{"formula": "bare monoclinic-phase ZrO₂ (1̄11) substrate", "case": "surface Zr atom (bonded to 6 O, and to N of the adsorbate; 0.8 Å below the adsorbate-free surface's top heavy atom) beside the adsorbed product of the step SiMe3(NMe2) → SiMe3* + NMe2*, coverage = 0.75/nm2", "xc": "HSE06 ΔSCF on r2SCAN+rVV10 geometries", "remark": "its lab check passed, but had no case like this; its calibration, in a metal, may not carry over; the product may have lower forms; less sure for a transition metal in a compound", "Zr 3d5/2 core-level binding energy (CLBE, from the surface's pre-adsorption vacuum level, aligned to one measured peak) [eV]": 186.97}